Calculated properties

formula & space group & system & functional & remark & result \\
\hline
YSc$_3$(BO$_3$)$_4$ & P$\bar{1}$, #2 & conduction-band electrons & r2SCAN with spin–orbit coupling & - & Seebeck coefficient S at T = 900 K and doping concentration 1e+18 cm⁻³ -781 μV/K; Seebeck coefficient S at T = 900 K and doping concentration 1e+19 cm⁻³ -583 μV/K; Seebeck coefficient S at T = 900 K and doping concentration 1e+20 cm⁻³ -386 μV/K; Seebeck coefficient S at T = 900 K and doping concentration 1e+21 cm⁻³ -196 μV/K \\
NaLiY$_2$F$_8$ & Cmcm, #63 & conduction-band electrons & r2SCAN with spin–orbit coupling & - & Seebeck coefficient S at T = 900 K and doping concentration 1e+18 cm⁻³ -585 μV/K; Seebeck coefficient S at T = 900 K and doping concentration 1e+19 cm⁻³ -388 μV/K; Seebeck coefficient S at T = 900 K and doping concentration 1e+20 cm⁻³ -200 μV/K; Seebeck coefficient S at T = 900 K and doping concentration 1e+21 cm⁻³ -72 μV/K \\
Ba$_2$SiTe$_4$ & P2$_1$/m, #11 & free holes & r2SCAN with spin–orbit coupling & - & Seebeck coefficient S at T = 900 K and doping concentration 1e+18 cm⁻³ 616 μV/K; Seebeck coefficient S at T = 900 K and doping concentration 1e+19 cm⁻³ 421 μV/K; Seebeck coefficient S at T = 900 K and doping concentration 1e+20 cm⁻³ 232 μV/K; Seebeck coefficient S at T = 900 K and doping concentration 1e+21 cm⁻³ 87 μV/K \\
CaBi$_2$Se$_4$ & R$\bar{3}$m, #166 & conduction-band electrons & r2SCAN with spin–orbit coupling & The undoped crystal's own electrons and holes change the coefficient by 10 μV/K or more up to 10¹⁸ per cm³ at 600 K and up to 10¹⁹ at 900 K, and the second set's often at heavier doping and lower temperature too. Those values hang on the gap, and on giving electrons and holes the same relaxation time. r2SCAN usually makes a gap too narrow. HSE06 gives these bands a gap of 0.58 eV & Seebeck coefficient S at T = 900 K and doping concentration 1e+18 cm⁻³ -175 μV/K; Seebeck coefficient S at T = 900 K and doping concentration 1e+19 cm⁻³ -255 μV/K; Seebeck coefficient S at T = 900 K and doping concentration 1e+20 cm⁻³ -133 μV/K \\
Al4C2SeS & I-4 & electrons & r2SCAN with spin–orbit coupling & - & Seebeck coefficient S at T = 900 K and doping concentration 1e+18 cm⁻³ -521 μV/K; Seebeck coefficient S at T = 900 K and doping concentration 1e+19 cm⁻³ -327 μV/K; Seebeck coefficient S at T = 900 K and doping concentration 1e+20 cm⁻³ -160 μV/K \\
AsS$_2$ & P$\bar{1}$, #2 & conduction-band electrons & r2SCAN with spin–orbit coupling & - & Seebeck coefficient S at T = 900 K and doping concentration 1e+18 cm⁻³ -750 μV/K; Seebeck coefficient S at T = 900 K and doping concentration 1e+19 cm⁻³ -552 μV/K; Seebeck coefficient S at T = 900 K and doping concentration 1e+20 cm⁻³ -355 μV/K; Seebeck coefficient S at T = 900 K and doping concentration 1e+21 cm⁻³ -168 μV/K \\
AgMg$_2$InTe$_4$ & I$\bar{4}$2m, #121 & free holes & r2SCAN with spin–orbit coupling & - & Seebeck coefficient S at T = 900 K and doping concentration 1e+18 cm⁻³ 670 μV/K; Seebeck coefficient S at T = 900 K and doping concentration 1e+19 cm⁻³ 472 μV/K; Seebeck coefficient S at T = 900 K and doping concentration 1e+20 cm⁻³ 279 μV/K; Seebeck coefficient S at T = 900 K and doping concentration 1e+21 cm⁻³ 115 μV/K \\
Na$_4$OBr$_2$ & I4/mmm, #139 & free holes & r2SCAN with spin–orbit coupling & The holes are so heavy that they may hop rather than move in bands, which the calculation assumes & Seebeck coefficient S at T = 900 K and doping concentration 1e+18 cm⁻³ 868 μV/K; Seebeck coefficient S at T = 900 K and doping concentration 1e+19 cm⁻³ 669 μV/K; Seebeck coefficient S at T = 900 K and doping concentration 1e+20 cm⁻³ 471 μV/K; Seebeck coefficient S at T = 900 K and doping concentration 1e+21 cm⁻³ 271 μV/K \\